Compound, Case, Theory, Remark, Result
diffusion of manganese in bulk rhodium, -, RPBE, the same calculation in r2SCAN missed its lab check, activation energy including any defect formation 3.33 eV
H transport along the (11-24)/[1-100] symmetric tilt grain boundary in hexagonal close-packed Ru, -, DFT-r2SCAN, this method missed its lab check, "activation energy including any defect formation (along [1-100]) 0.74 eV; activation energy including any defect formation (along [22-4-3]) 0.68 eV; activation energy in the easiest direction minus the bulk's 0.16 eV; activation energy in the easiest direction minus the bulk's, plus the segregation energy -0.24 eV"
Ge impurity diffusion in bulk bcc-Mo, -, DFT-PBEsol, the same calculation in r2SCAN missed its lab check, activation energy including any defect formation 4.04 eV
diffusion of Mn along the fcc Ir Σ5 (310)[001] symmetric tilt GB, -, DFT-r2SCAN, this method missed its lab check, activation energy including any defect formation (along [1-30]) 2.32 eV
Si diffusion along the Σ13 (510)[001] symmetric tilt grain boundary in fcc Al, -, DFT-PBEsol, the same calculation in r2SCAN missed its lab check, activation energy including any defect formation (along [1-50]) 1.42 eV
diffusion of Ru along the coincidence interface between Rh(111) and Ti-terminated TiN(111), "16:13 surface unit cells, twist angle 13.9°, in-plane strain in TiN of -0.4% and -0.4%", DFT-PBEsol, "the same calculation in r2SCAN missed its lab check; an idealized interface; metastable, as the host can rebuild around the defect", activation energy including any defect formation (along [-101]) 3.93 eV; activation energy including any defect formation (along [1-21]) 3.93 eV